Calculations on the neutral point defect Vac(As) (site 1 of 4) in As4 B1 Ga3 (P1) (32-atom cell) with r²SCAN (remark: doubtful: the result may have an error that comes from the set-up or the analysis) yield an average outward displacement of the defect's nearest neighbors of 0.511 Å. With r²SCAN, we obtain for a neutral Pd vacancy (next to 12 Pd) in Pd7Al (Fm-3m) (32-atom cell, Al-rich) an energy of formation of 0.99 eV. With SG4, we obtain for the point defect Pb(Ti) in Mo1 Se8 Ti2 W1 (Imm2) (1 in 4) (remark: doubtful: it includes the strain energy of another functional's geometry) a substitutional energy of 4.31 eV. Calculations on the (100) surface plane of tetragonal yttrium oxychloride (P4/nmm) (3.9 Å film) with LDA (remark: doubtful: it includes the strain energy of another functional's geometry) yield a surface energy of 0.60 J/m2. Calculations on Co1 Fe1 Pt2 (Pmmm) with PBEsol yield a lowest Γ-point phonon frequency excluding acoustic modes (imaginary reported as negative) of 85.53 1/cm. Calculations on a (110) surface slab of Cs2 F6 Rb1 Sc1 (about 13 Å thick (on the ordered crystal's own axes), with Br for the outermost F) with HSE06 yield an electron affinity (EA) of 2.28 eV. With r2SCAN+rVV10, we obtain for the (010) surface of Bi2InS4Cl (C2/m) (3.9 Å film) (remark: doubtful: it includes the strain energy of another functional's geometry) a surface energy of 0.35 J/m2. With r²SCAN, we obtain for the neutral point defect Al(Nb) (site 1 of 2) in Al4 C6 Nb3 (R-3m) (52-atom cell) a N(E) within ~0.4 eV of E_F of 0.217 states/eV per atom. With HSE12s, we obtain for Ti2MoGa2 (P4/mbm) a theoretical bandgap energy of 0.00 eV. With r²SCAN, we obtain for In1 Ir2 Nb2 (P4/mbm) an atomic volume of 17.5 A^3/atom. With rVV10, we obtain for the point defect Y(Hf) in Hf2 Se4 Te2 Ti1 (C2/m) (1 in 6) a N(E) within ~0.4 eV of E_F of 0.320 states/eV per atom. Calculations on Cd6 S5 Se1 (C222) with AM05 yield an atomic volume of 25.7 A^3/atom. With HSEsol, we obtain for Ta3AlC2 MAX phase a N(E) within ~0.4 eV of E_F of 0.121 states/eV per atom. Calculations on the (100) surface plane of I3 K2 Na1 (Immm) (7.2 Å film) with HSE06 yield a theoretical bandgap energy of 3.97 eV. Calculations on the (110) surface plane of Se4 Ti3 (C2/m) (16.6 Å film) with r²SCAN yield a N(E) within ~0.2 eV of E_F of 0.723 states/eV per atom. Calculations on the point defect Fe(Co) (site 4 of 8) in Co8 Ni3 Rh5 (P3m1) (12.5% Fe) with optB88-vdW yield a N(E) within ~0.4 eV of E_F of 1.247 states/eV per atom, a spin polarisation near the Fermi level of -24.32 %, a total magnetic moment per cell of 17.64 μ_B and a largest atomic spin magnetic moment of 2.623 μ_B.